DFT results

Crystal	Space group	Theory	Result
cubic Pt3Tl	Pm-3m	r²SCAN	mass per unit volume 19.53 g/cm³; ΔE vs. competing phases 48 meV atom⁻¹; atomization energy per atom 4.81 eV atom⁻¹; DOS at the Fermi level 0.86 per eV per atom
HoBiS3	Pnma	r²SCAN	mass per unit volume 6.71 g/cm³; ΔE vs. competing phases 17 meV atom⁻¹
(110)-oriented tetragonal Mn6RuRh surface	P4/mmm	r²SCAN	γ_surf 2.06 J/m²
Ba3Ta2O8	I41/a	r²SCAN	aa component of the lattice thermal conductivity tensor at room temperature (BTE with r2SCAN force constants) 1.47 W/m·K; κ_lat,b (300 K, BTE, r2SCAN) 1.47 W/m·K; r2SCAN BTE lattice thermal conductivity along c at room temperature 1.32 W/m·K; MFP below which phonons contribute 50% of κ_lat at room temperature (r²SCAN, BTE) 20.8 nm; r2SCAN-BTE orientationally averaged lattice thermal conductivity at room temperature in the isotopically pure limit 1.42 W/m·K; proportion of heat-carrying phonon scattering due to four-phonon interactions in an r2SCAN BTE calculation at room temperature 5.6 %